First-principles data

When acetone adsorbed on amorphous SiO2 with 2.1 OSiMe3 and 2.1 OH per nm² (associative (non-dissociative) adsorption at 0.69 nm⁻²) is calculated with ωB97M-V//r2SCAN+rVV10 (remark: not checked against measurements; distant slab atoms move, so it may depend on the cell's size; one small patch, and a learned potential made the glass; the surface is metastable, as it has a lower form; at best metastable, as a reacted form is lower in r2SCAN+rVV10), the energy of adsorption, negative when adsorption is favorable is -0.73 eV.